r2SCAN run on SnGe3 (P-3m1), (10-10) surface, 14.4 Å film, hydrogen-capped finished: valence band maximum below the vacuum level = 4.31 eV
GLLB-SC run on AlTaO4 (aluminum tantalate) (C2/m, monoclinic) finished: theoretical E_gap = 6.70 eV
PBE+D3(BJ) run on ordered NaBr0.5Cl0.5(110) surface (P4/mmm, tetragonal), 11.5 Å film finished: valence band maximum below the vacuum level = 6.56 eV
r2SCAN run on BiAs (bismuth arsenide), (100) film, about 11 Å thick finished: electron work function = 4.37 eV